Simulation summary

formula, symmetry, system, experimental value, method, remark, result
α-diantimony tritelluride, -, -, "hole mass = 0.34 m_e (lower valence band, pocket principal axis m2)", r2SCAN+D3(BJ), -, hole mass (harmonic mean over directions) 0.075 m_e
ordered Sn0.25Si0.75O2, Cmmm, "neutral missing Si atom (site 1 of 2), 24-atom supercell", -, PBE+D3, -, net spin moment of the cell 3.94 μB; largest spin moment on one atom 0.478 μB
MnP-type platinum monosilicide, -, -, "a = 5.93 Å (oP8, on the paper's own axes), density = 12.47 g/cm³ (orthorhombic)", DFT-PBE, -, lattice constant a 5.661 Å; lattice constant b 3.635 Å; lattice constant c 5.995 Å; density 12.02 g/cm³; mean distance to the nearest neighbour 2.443 Å; shortest distance between two atoms 2.443 Å
In4ICl3, -, sheet, -, vdW-DF-cx, doubtful: it includes the strain energy of another functional's geometry, energy of mixing from InI and InCl as such sheets 35.50 meV/atom